DFT results

DFT (r2SCAN) predicts that Cu2ZnSnSe2S2 (space group Fmm2) has a formation enthalpy of -0.52 eV atom⁻¹.
DFT (r2SCAN) gives VAu2 (space group Immm) a formation enthalpy of -0.17 eV atom⁻¹.
DFT (r2SCAN) gives Nb2O3 (niobium(III) oxide) (space group C2/c) a formation enthalpy of -2.55 eV atom⁻¹.
DFT (r2SCAN) predicts that praseodymium zirconate pyrochlore has a formation enthalpy of -3.73 eV atom⁻¹.